PBEsol+DMFT gives CoMn2Cr (space group P4/mmm) a highest long-lived on-site d-electron moment in the paramagnetic (PM) phase of 1.590 μ_B, a largest equal-time local magnetic moment of any d shell of 2.515 μ_B and a quasi-particle mass in units of the bare band mass of 3.096.

PBEsol+DMFT predicts that a film, in (100) orientation, of WTa4C5 (film thickness ~14 Å, {211}-oriented with respect to the parent cubic axes, Nb in place of the outermost Ta) has a highest long-lived on-site d-electron moment in the paramagnetic (PM) phase of 0.133 μ_B, a largest equal-time local magnetic moment of any d shell of 1.691 μ_B and a quasi-particle mass in units of the bare band mass of 1.028.

PBEsol+DMFT gives GaCoMo4S8 (space group F-43m) a highest long-lived on-site d-electron moment in the paramagnetic (PM) phase of 1.311 μ_B and a largest equal-time local magnetic moment of any d shell of 1.721 μ_B.

PBEsol+DMFT predicts that the (110) Cu4Ni surface (space group I4/m) (thickness t = 4.0 Å) has a highest long-lived on-site d-electron moment in the paramagnetic (PM) phase of 0.232 μ_B, a largest equal-time local magnetic moment of any d shell of 0.955 μ_B and a quasi-particle mass in units of the bare band mass of 1.416.

PBEsol+DMFT predicts that dicobalt arsenide (space group P-62m) has a highest long-lived on-site d-electron moment in the paramagnetic (PM) phase of 0.518 μ_B and a largest equal-time local magnetic moment of any d shell of 1.476 μ_B.

PBEsol+DMFT gives AgNi4S8 (space group F-43m) a highest long-lived on-site d-electron moment in the paramagnetic (PM) phase of 0.109 μ_B, a largest equal-time local magnetic moment of any d shell of 1.123 μ_B and a quasi-particle mass in units of the bare band mass of 1.151.

PBEsol+DMFT predicts that GaInTi6Se (space group F-43m) has a highest long-lived on-site d-electron moment in the paramagnetic (PM) phase of 0.083 μ_B and a largest equal-time local magnetic moment of any d shell of 1.653 μ_B.

PBEsol+DMFT gives the (10-10) surface of La2Rh3Ge (space group P63/mmc) (9.7 Å film) a highest long-lived on-site d-electron moment in the paramagnetic (PM) phase of 0.077 μ_B, a largest equal-time local magnetic moment of any d shell of 1.229 μ_B and a quasi-particle mass in units of the bare band mass of 1.089.